Computed values

According to PBEsol, HfTi3Ge2 (Fmm2) (remark: doubtful: it relaxed to a cell whose proportions differ from the given one's by over 8%) has a bulk modulus B0 of 137 GPa.
According to PBEsol, the (110) face of WIr₂Ga intermetallic (P4/mmm, tetragonal) (10.0 Å film) (remark: doubtful) has a DOS near EF (about ±0.2 eV) of 0.634 states/eV per atom.
According to r2SCAN+rVV10, Mo₃VS₃Se₅ (P3m1, trigonal) has a DOS near EF (about ±0.4 eV) of 0.192 states/eV per atom, an electron spin polarization in an energy window around EF of -16.72 % and a largest single-site spin moment (m_max) of 1.024 μB.
According to HSE06, neutral interstitial N (Nᵢ) in Sc₂Pd₅Al intermetallic (Pbam, orthorhombic) (32-atom cell, from the pure elements) (remark: doubtful: it includes the strain energy of another functional's geometry) has a formation enthalpy of 0.23 eV.